According to r2SCAN meta-GGA, fcc Cu Σ5 (001) twist grain boundary containing C (one segregated atom for every 0.64 nm² of boundary) (remark: not checked against measurements) has a surface binding energy of the solute relative to an interstitial site in bulk Cu, negative for binding, at the most stable site on either fracture surface of -1.16 eV.